Computed values

| Crystal | Symmetry | Case | Functional | Calculated minimum vertical band gap [eV] |
|---|---|---|---|---|
| antifluorite Rb2Se | Fm-3m | -1.2% biaxial strain in the (001) plane | GW (G0W0 from PBE) | 3.650 |